According to r²SCAN on r²SCAN+rVV10 geometries, a surface N atom (bonded to H and Si, and to Zr of the adsorbate; accepting an H bond from N, donating an H bond to N; 0.1 Å above the adsorbate-free surface's top heavy atom) beside the adsorbed product of the step N-H* + ZrCp(NMe2)3 → N-Zr(C5H5)(NMe2)2* + HNMe2 on (0001)-oriented β-Si₃N₄ with surface concentrations of 6.0 × 10¹⁴ NH₂/cm² and 6.0 × 10¹⁴ NH/cm² (adsorbed at an areal density of 0.67/nm²) (remark: the product may have lower forms) has a net Bader charge of the nitrogen atom in the ground state of -1.83 e and a Bader charge of N with the core hole (hole charge included) of -1.50 e.